DFT results

Ba$_2$Bi$_4$Sn in I4/mmm by r2SCAN+rVV10 => plasma frequency 5.38 eV, rms Fermi velocity 8.93 ×10⁵ m/s, resistivity times mean free path 16.1 ×10⁻¹⁶ Ω m², lowest plasma frequency 3.38 eV, highest plasma frequency 6.15 eV, resistivity times mean free path along best axis 12.8 ×10⁻¹⁶ Ω m²
IrPRh in F$\bar{4}$3m by DFT-r2SCAN => plasma frequency 7.46 eV, rms Fermi velocity 10.5 ×10⁵ m/s, resistivity times mean free path 9.33 ×10⁻¹⁶ Ω m²
CaCoLa in Cmcm by DFT-r2SCAN => plasma frequency 1.71 eV, rms Fermi velocity 2.19 ×10⁵ m/s, resistivity times mean free path 40.3 ×10⁻¹⁶ Ω m², lowest plasma frequency 1.56 eV, highest plasma frequency 1.79 eV, resistivity times mean free path along best axis 37.9 ×10⁻¹⁶ Ω m²
Cu$_7$La$_2$Rh$_3$ in P2/m by DFT-r2SCAN => plasma frequency 3.45 eV, rms Fermi velocity 4.41 ×10⁵ m/s, resistivity times mean free path 19.8 ×10⁻¹⁶ Ω m², lowest plasma frequency 2.53 eV, highest plasma frequency 4.47 eV, resistivity times mean free path along best axis 12.6 ×10⁻¹⁶ Ω m²